Simulation summary

Formula, Functional, Remark, "300 °C reverse rate constant per site at unit coverages, log10(k/s⁻¹)"
the reaction Mo((CH3)3CN)2Cl2* + Al(CH3)3* → Mo((CH3)3CN)2Cl* + Al(CH3)3Cl* on Mo(110), harmonic transition-state theory on r2SCAN+rVV10//rev-vdW-DF2, "the same calculation in rev-vdW-DF2 missed its lab check on barriers; a pose with a barely broken bond is lower; only an estimate, as no saddle converged", 13.1
reaction Ru(C2H5)Cp(CO)2* → Ru(C2H5)Cp(CO)* + CO* on Ru(10-11), harmonic transition-state theory on rev-vdW-DF2, this method missed its lab check on barriers; a bond is so stretched that an adsorbate may be little more than its pieces; the saddle is mainly another motion than the bond's breaking, -3.9